Crystal	Symmetry	Case	Theory	Remark	Result
BN	F-43m	Si on B's site next to interstitial H, charge 0, C3v symmetry	PBEsol at r²SCAN's lattice	-	Si-H bond distance at the defect site 1.436 angstrom
F-terminated amorphous Al2O3 (7.2 F nm⁻²)	-	Si atom (in Cl2HSi; bonded to H and 2 Cl, and to O of the surface) of reacted SiHCl3 (split into Cl2HSi (on O) and Cl (on Al)), 0.90 nm⁻² coverage	r²SCAN+rVV10	one small patch, and a learned potential made the glass; the surface is metastable, as it has a lower form; other products may be lower	Si–H bond length 1.49 angstrom; minimum Si–Cl bond length 2.00 angstrom; max. Si-Cl bond distance 2.01 angstrom; adsorbate–surface Si–O bond length 1.67 angstrom; vertical distance above the highest heavy atom of the adsorbate-free surface -0.7 angstrom